We ran r2SCAN meta-GGA on a 2D sheet of InGaS$_{2}$ (2L, θ = 0°, S-over-hollow registry) (remark: doubtful) and found that its ionization potential is 6.64 eV. When a sheet of WTe2 (two layers, turned 180°, Te over a hollow) is calculated with WC, the ionization potential is 4.76 eV. When a 2D sheet of bismuth telluride (parallel-stacked bilayer with Te directly above non-interfacial Te) is calculated with RPBE+D3, the ionization potential is 4.86 eV. When a 2D sheet of indium monotelluride is calculated with DFT-LDA, the ionization potential is 5.54 eV. When a 2D sheet of BiSbSeTe$_{2}$ (parallel bilayer, Te-on-Te stacking) is calculated with PBE+D3(BJ) (remark: doubtful), the ionization potential is 4.91 eV. We ran r2SCAN meta-GGA on a 2D sheet of molybdenum ditelluride and found that its ionization potential is 4.99 eV. When a sheet of In2TeSe (two layers, turned 180°, Se over In) is calculated with optB88-vdW (remark: doubtful), the ionization potential is 4.73 eV. We ran vdW-DF2 on a 2D sheet of titanium disulfide (parallel bilayer, S-on-S stacking) and found that its ionization potential is 6.16 eV. When a 2D sheet of molybdenum disulphide (bilayer, 0° twist, S atop Mo) is calculated with WC (remark: doubtful), the ionization potential is 5.46 eV. When a 2D sheet of indium monosulfide (180°-twisted bilayer with S in the hollow position) is calculated with PBE+D3(BJ), the ionization potential is 6.09 eV. We ran r2SCAN+rVV10 on a 2D sheet of tungsten disulfide (180°-twisted bilayer with S in the hollow position) and found that its ionization potential is 5.47 eV. When a 2D sheet of zirconium nitride bromide (2L, θ = 180°, Br atop N) is calculated with r2SCAN+rVV10, the ionization potential is 6.51 eV. When a 2D sheet of WSeTe (2L, θ = 180°, Te atop W) is calculated with SCAN (remark: doubtful), the ionization potential is 5.48 eV. We ran LDA+U on a 2D sheet of cobalt dioxide and found that its ionization potential is 8.63 eV. We ran GGA-PBEsol on a 2D sheet of MoSeTe (2L, θ = 180°, Se atop Mo) (remark: doubtful) and found that its ionization potential is 4.27 eV. We ran vdW-DF-cx on a sheet of GaS and found that its ionization potential is 6.39 eV.